DFT results

With hybrid DFT (HSE06), we obtain for B3 beryllium sulfide (under 4.5 GPa) a calculated smallest direct gap of 6.946 eV. Calculations on TiSi5C6 in P3m1 with hybrid DFT (HSE06) yield a formation energy from the elements of -0.25 eV/atom. With hybrid DFT (HSE06), we obtain for ordered Cd$_{0.2}$Mg$_{0.6}$Zn$_{0.2}$S$_{0.4}$Te$_{0.6}$ in Cm (remark: doubtful: it includes the strain energy of another functional's geometry) an excess enthalpy over a mechanical mixture of Cm CdZn$_4$S$_2$Te$_3$ and Cm CdMg$_4$S$_2$Te$_3$ of 32.53 meV per atom. Calculations on Hg$_4$Be$_3$Se$_2$Te$_5$ in R3m with PET-OMat-S (machine-learned potential) yield a bulk elastic modulus of 41 GPa. Calculations on Ba2Zn3Si in P-6m2 with DFT (r2SCAN) yield a formation energy from the elements of -0.32 eV/atom. With DFT (PBEsol), we obtain for In$_4$Al$_3$As$_2$P$_5$ in R3m a transverse wave speed c$_T$ in a polycrystalline solid of 2.893 km s⁻¹ and a Debye temperature (elastic) of 333.4 K. With DFT (PBEsol), we obtain for SrSe$_3$ in Pc a bulk elastic modulus of 34 GPa. With hybrid DFT (HSE06), we obtain for Ba$_3$Ti$_2$O$_7$ in Fmm2 a calculated smallest direct gap of 3.788 eV. With MACE-MPA-0 (machine-learned potential), we obtain for Tl$_2$PdClBr$_3$ in Amm2 a formation energy from the elements of -0.85 eV/atom. With r²SCAN0, we obtain for ordered In$_{0.4}$Al$_{0.6}$As in I-4m2 a calculated smallest direct gap of 2.635 eV. With MACE-MPA-0 (machine-learned potential), we obtain for NbWV4 in F-43m a bulk elastic modulus of 214 GPa. With DFT (r2SCAN), we obtain for fcc aluminum (+3.38% shear deformation between [001] and [110]) a bulk resistivity at room temperature of 2.1 micro-ohm cm. In experiments on unstrained Al (Fm-3m), the resistivity is 2.655 μΩ cm (293 K, 99.99+% pure).